First-principles data

Crystal & Case & Theory & Remark & Result \\
\hline
junction of amorphous HfO$_{2}$ and amorphous SiO$_{2}$ between TiN(001) slabs with its oxygen content raised by 1.7 atoms per square nanometer & O atom (bonded to 3 Hf at 2.06 to 2.15 Å; 3.6 Å from the defect's centre; 4.5 Å into the amorphous HfO2 from the electrode's outer plane) at Ti on Hf's site (2.1 Å into the amorphous HfO2 from the electrode's outer plane) in a stack & PBEsol ΔSCF on r2SCAN geometries & atoms' shifts narrowly missed their lab check; one small model of the interface; includes a wider rearrangement of the stack & core-level O 1s binding-energy shift (relative to the same atom without the defect) 0.38 eV; initial-state part of the O 1s shift (relative to the same atom without the defect) 0.36 eV; final-state (screening) part of the O 1s shift (relative to the same atom without the defect) 0.02 eV \\
reaction chd* → cyclo[CH2CHCHCHCHCH]* + H* on Si-terminated C54-TiSi2(111) & chd: 1,3-cyclohexadiene & r2SCAN+rVV10//rev-vdW-DF2 & the same calculation in rev-vdW-DF2 missed its lab check & activation barrier from the adsorbed reactant 0.77 eV; energy of the transition state relative to the gas-phase reactant -0.14 eV \\